SCAN+rVV10 run on Ga₂Co₃Mn (Cmmm, no. 65) finished: density of states within about 0.4 eV of the Fermi level = 0.598 states/eV per atom, spin polarisation near the Fermi level = 10.80 %, largest spin moment on one atom = 3.222 μB
r²SCAN run on Al₂Cu₂Co (Imm2, no. 44) finished: density of states within about 0.4 eV of the Fermi level = 0.442 states/eV per atom
LDA run on GaPtBaGe₂ (I4mm, no. 107) finished: density of states within about 0.4 eV of the Fermi level = 0.349 states/eV per atom
r²SCAN run on fluorite-type Al₂Cu (Fm3̄m, no. 225) finished: density of states within about 0.4 eV of the Fermi level = 0.268 states/eV per atom
TM run on Sc4IrNi2Zn (R-3m) finished: density of states within about 0.4 eV of the Fermi level = 0.641 states/eV per atom
r²SCAN run on Au₂Li (Fd3̄m, no. 227) finished: density of states within about 0.4 eV of the Fermi level = 0.261 states/eV per atom
WC run on Mo finished: density of states within about 0.4 eV of the Fermi level = 0.673 states/eV per atom, shear modulus (Hill average) = 126.7 GPa, Young's modulus (Hill average) = 330.6 GPa, elastic constant C11 = 493.6 GPa, elastic constant C12 = 176.0 GPa, elastic constant C44 = 108.9 GPa [observed: shear modulus = 122 GPa (bcc), Young's modulus = 329 GPa (fibre), C11 = 460 GPa (bcc), C12 = 176 GPa (bcc, single crystal, 298 K), C44 = 110 GPa (single crystal, 293 K, ultrasonic)]
r²SCAN run on W4BC (Pca21), 2 + 2 superlattice finished: density of states within about 0.4 eV of the Fermi level = 0.430 states/eV per atom
HSE06 run on MoCoTa (Imma, no. 74), (1,1) superlattice finished: density of states within about 0.4 eV of the Fermi level = 0.701 states/eV per atom
mBEEF run on Ir₃Co₃Sc₂B₄ (P6/mmm, no. 191), (1,1) superlattice finished: density of states within about 0.4 eV of the Fermi level = 0.366 states/eV per atom, spin polarisation near the Fermi level = 28.41 %, largest spin moment on one atom = 0.659 μB
WC run on Ti₃Ge (Cmcm, no. 63) finished: density of states within about 0.4 eV of the Fermi level = 0.976 states/eV per atom
rev-vdW-DF2 run on RuNb₅Ge₂ (P4̄m2, no. 115) finished: density of states within about 0.4 eV of the Fermi level = 0.541 states/eV per atom
r²SCAN run on HfZrTeSe (Pm), 2 + 2 superlattice finished: density of states within about 0.4 eV of the Fermi level = 0.361 states/eV per atom
LDA run on ordered YAgSi₀.₅Ge₀.₅ (P6̄m2, no. 187), (1,1) superlattice finished: density of states within about 0.4 eV of the Fermi level = 0.401 states/eV per atom
r²SCAN run on Pd₃Zn (P6₃/mmc, no. 194) finished: density of states within about 0.4 eV of the Fermi level = 0.818 states/eV per atom
PBEsol run on LiYCu2P2 (P-3m1) finished: density of states within about 0.4 eV of the Fermi level = 0.097 states/eV per atom
WC run on Zr2Cu2SiGeP2 (P-4m2), 1 + 1 superlattice finished: density of states within about 0.4 eV of the Fermi level = 0.191 states/eV per atom
OFR2 run on ordered ZrIn₀.₅Al₀.₂₅Ga₀.₂₅ (Cmmm, no. 65), (1,1) superlattice finished: density of states within about 0.4 eV of the Fermi level = 0.657 states/eV per atom
r2SCAN-L run on USTe (P4/nmm, no. 129) finished: density of states within about 0.4 eV of the Fermi level = 0.829 states/eV per atom, spin polarisation near the Fermi level = 92.03 %, largest spin moment on one atom = 2.072 μB
WC run on Ir₃V (Pm3̄m, no. 221) finished: density of states within about 0.4 eV of the Fermi level = 0.682 states/eV per atom
r²SCAN run on ordered CoZnSn₀.₅Ge₀.₅ (Cm, no. 8), (2,2) superlattice finished: density of states within about 0.4 eV of the Fermi level = 0.566 states/eV per atom
rSCAN run on Bi₂CuPtBa₂ (P6̄m2, no. 187) finished: density of states within about 0.4 eV of the Fermi level = 0.468 states/eV per atom
HSE06 run on RhZnTi₄ (P4/mmm, no. 123), (1,1) superlattice finished: density of states within about 0.4 eV of the Fermi level = 0.414 states/eV per atom
SOGGA11 run on Co₃Mo₂Nb (P6̄m2, no. 187) finished: density of states within about 0.4 eV of the Fermi level = 1.204 states/eV per atom, spin polarisation near the Fermi level = -8.14 %, largest spin moment on one atom = 0.504 μB
PBEsol run on GaAlNi₃Ta (Pmmm, no. 47), (1,1) superlattice finished: density of states within about 0.4 eV of the Fermi level = 0.666 states/eV per atom
BEEF-vdW run on anti-CdI2-type Ti2O (P-3m1) finished: density of states within about 0.4 eV of the Fermi level = 0.423 states/eV per atom
WC run on SnIn₂AgSr (I4mm, no. 107) finished: density of states within about 0.4 eV of the Fermi level = 0.265 states/eV per atom
vdW-DF-C09 run on L11 AgPt finished: density of states within about 0.4 eV of the Fermi level = 0.442 states/eV per atom
PBEsol+SOC run on SmLiSe₂ (R3̄m, no. 166) finished: density of states within about 0.4 eV of the Fermi level = 1.738 states/eV per atom, largest spin moment on one atom = 5.154 μB, largest orbital moment on one atom, in size = 2.004 μB
TPSS run on PdAu (P-3m1), 3 + 3 superlattice finished: density of states within about 0.4 eV of the Fermi level = 0.785 states/eV per atom
r²SCAN run on PtPdLa₂Ge₄ (C2/m, no. 12), (2,2) superlattice finished: density of states within about 0.4 eV of the Fermi level = 0.365 states/eV per atom
r2SCAN+SOC run on Al₂Y₃Cd (P4/mmm, no. 123) finished: density of states within about 0.4 eV of the Fermi level = 0.491 states/eV per atom